DFT results

When the (010) facet of Au6PdMg2 [C2/m] (7.9 Å film) is calculated with vdW-DF3-opt1 (remark: doubtful: it includes the strain energy of another functional's geometry), the surface energy per unit area is 1.37 J/m2.
When RbKSn2Bi2 [P3m1] is calculated with mBEEF, the calculated energy gap between occupied and unoccupied states is 0.141 eV.
When Ir substituting for Pb (site 1 of 2) in Pb3O4 [Pbam] (1 in 12) is calculated with r²SCAN, the unit-cell edge length a is 6.903 Å, the b-axis lattice constant is 9.823 Å, the c lattice constant is 3.407 Å, the doped-site bond distance d_avg, averaged over the 6 nearest neighbours is 2.010 Å and the change in average atomic volume is -3.185 %.
We ran GGA-PBEsol on Ag2RbPS2Se2 [C2] and found that its unit-cell edge length a is 10.37 Å, its b-axis lattice constant is 6.637 Å and its c lattice constant is 6.862 Å.
We ran GGA-PBEsol on Sn4Au3Sr2Ge [P-4m2] and found that its N(E) within ~0.4 eV of E_F is 0.338 states/eV per atom.
We ran GGA-PBEsol on Si_As (site 1 of 2) in In8N3As5 [I-4m2] (1 in 10) and found that its N(E) within ~0.4 eV of E_F is 0.251 states/eV per atom.
We ran HSE on CaCs2Se2 [C2/c] and found that its unit-cell edge length a is 10.91 Å, its b-axis lattice constant is 14.35 Å and its c lattice constant is 7.376 Å.
When neutral V_O (site 2 of 4) in Ti3SrBa2O9 [Cmm2] (30-atom cell) is calculated with r²SCAN (remark: doubtful: the moment doesn't fit the electron count, so bands are partly filled on this k-mesh), the total magnetic moment per cell is 1.654 Bohr magnetons and the maximum local spin moment is 0.198 Bohr magnetons.